Simulation summary

| Formula | Space group | System | Functional | Remark | Result |
|---|---|---|---|---|---|
| wurtzite-kesterite Cu2ZnSiS4 | - | Cu_Zn center, in the growth that favours it most | r2SCAN with HSE06 band edges | further charges may be stable | E_form (E_F at midgap) -0.46 eV |
| ThPtGa | P-62m | dilute Sb solute | r2SCAN meta-GGA | it replaces Ga; with a chemical potential of -0.79 eV for the replaced atom | solution energy relative to the elemental solute -0.40 eV |
| LiBiF6 (0001) surface | R-3, No. 148 | half a layer of Li termination above 3 F, from the bulk band edges | HSE06 hybrid DFT | - | IP 11.02 eV |
| V5P3 (0001) surface | P63/mcm, No. 193 | V3P3 termination above 2 V | r2SCAN meta-GGA | - | WF 4.34 eV |
| stibioclaudetite (SbAsO3) | - | V_O center, site 4e at 0.14 0.21 0.57, in the growth that favours it most | r2SCAN+rVV10 with HSE06 band edges | further charges may be stable | E_form (E_F at midgap) 1.09 eV |
| ScCu4Sn (111) surface | F-43m, No. 216 | Sn termination above Cu and, on the other side, 3 Cu termination above Sc | r2SCAN meta-GGA | - | average surface energy 0.92 J/m2; average of the principal surface stresses (mean of both faces, tension positive) 3.2 N/m |
| C3H3AgN2O3S | P21/c, No. 14 | - | r2SCAN+rVV10 | - | layer-to-layer distance in the crystal 3.18 Å; minimum interlayer atom–atom distance 2.02 Å |
| Ba5SnTe6 | C2/m, No. 12 | In_Sn center | DD-RSH-CAM | further charges may be stable | transition level ε(+1/-1) measured from the VBM 1.09 eV; transition level ε(+1/-1) measured down from the CBM 1.45 eV |
| AlVO4 (112) surface | I-4, No. 82 | half a layer of O termination above AlV, from the bulk band edges | HSE06 hybrid DFT | - | IP 9.70 eV |
| CaV0.75Sn0.25O3 | Pnma, No. 62 | configurationally random alloy | r2SCAN+U | - | volume 11.2 Å3/atom |
| FeGa (11-20) surface | R-3m, No. 166 | 2 Ga termination above Fe2Ga2 | r2SCAN meta-GGA | - | site-projected magnetic moment of the outermost Fe atoms 2.90 Bohr magnetons |
| Ge(TeO3)2 (010) surface | P21/c, No. 14 | O termination above O, TeO and Ge, from the bulk band edges | HSE06 hybrid DFT | - | IP 9.02 eV |
| Ca2PtO4 (010) surface | Pbam, No. 55 | Ca termination above O, from the bulk band edges | HSE06 hybrid DFT | - | IP 4.87 eV |
| CuHg2AlSe4 | I-4, No. 82 | Al_Cu center | r2SCAN+rVV10 with HSE06 band edges | further charges may be stable | transition level ε(+2/+1) measured from the VBM 0.86 eV; transition level ε(+2/+1) measured down from the CBM 0.01 eV; transition level ε(+1/0) measured from the VBM 0.87 eV; transition level ε(+1/0) measured down from the CBM 0.00 eV |
| Al4SnO7 | Pmn21, No. 31 | Si_Al center, site 4b at 0.12 0.17 0 | r2SCAN with HSE06 band edges | - | emission bandwidth at room temperature for hole capture by a center of charge 0 0.65 eV |
| BaBi2B4O10 | P21/c, No. 14 | F_O center, site 4e at 0.44 0.12 0.41 | r2SCAN with HSE06 band edges | - | ZPL position for hole capture by a center of charge 0 3.48 eV; relaxation energy for hole capture in charge state 0 1.07 eV; mean phonon energy ħω for hole capture at q = 0 55 meV; lower bound on the electron–phonon coupling strength (Huang–Rhys S) for hole capture at defect charge 0 19.4; classical energy barrier for hole capture by multiphonon emission at charge 0 1.36 eV; luminescence band maximum for radiative capture of a hole by the defect with charge 0 2.41 eV |
| Ca4AsPO | I4mm | C on P's site | HSE06 hybrid DFT | - | transition level ε(+1/0) measured from the VBM 0.39 eV; transition level ε(+1/0) measured down from the CBM 1.64 eV; transition level ε(0/-1) measured from the VBM 0.98 eV; transition level ε(0/-1) measured down from the CBM 1.05 eV |
| BaAgSF | P4/nmm, No. 129 | electron trapped by its own lattice distortion | r2SCAN meta-GGA | no self-trapped carrier was found | E_ST 0.00 eV |
| Bi2Ge2S5 | P-3m1, No. 164 | V_S center, site 1a at 0 0 0 | HSE06 hybrid DFT | further charges may be stable; By its imaginary polar vibration the perfect crystal would distort at 0 K, and these numbers are for the undistorted form | transition level ε(+2/+1) measured from the VBM 0.98 eV; transition level ε(+2/+1) measured down from the CBM 0.00 eV; transition level ε(+1/0) measured from the VBM 0.98 eV; transition level ε(+1/0) measured down from the CBM 0.00 eV |
| BiMgVO5 | P21/c, No. 14 | H_i center | r2SCAN with HSE06 band edges | - | unpaired electron count at charge +1 0.00; unpaired electron count at charge 0 1; unpaired electron count at charge -1 0.00 |
| Ca2SiO4 (010) surface | P21/c, No. 14 | Ca termination above O, O, Ca and O, from the bulk band edges | r2SCAN meta-GGA | - | electron affinity -0.39 eV |
| Sc2VO4(AsO4) | I-4m2, No. 119 | (100)-oriented surface, 2 O termination above Sc2VO4As | r2SCAN meta-GGA | - | outward relaxation of surface O atoms relative to the slab center -0.04 Å |
| Ba3GdInS6 (10-11) surface | R-3c, No. 167 | half a layer of In termination above S, from the bulk band edges | r2SCAN+rVV10 | - | electron affinity 3.00 eV |
| Lu2Ta2O7 (100) surface | Fd-3m, No. 227 | O termination above Lu2Ta2 | r2SCAN meta-GGA | - | WF 3.97 eV |